Calculated properties

Within transition-state theory on r2SCAN+rVV10, the reaction O-H* + ZrCl4 → O-ZrCl3* + HCl at a full inhibitor layer of (dimethylamino)trimethylsilane (bound by SiMe3(NMe2) + H* → SiC3H9* + C2H7N; 2.8 per nm²), less one molecule per cell, on OH-terminated amorphous SiO2 (4.1 OH nm⁻²) (A = 1.45 nm², P = 10 Pa) (remark: not checked against measurements; one patch of a glass that a learned potential made; the slab has a lower form; with estimated vibrations) is found to have a 250 °C desorption rate constant of the gaseous product, as log10(k/s⁻¹) of 11.4 and a log10 of the reaction probability at 250 °C of -1.9.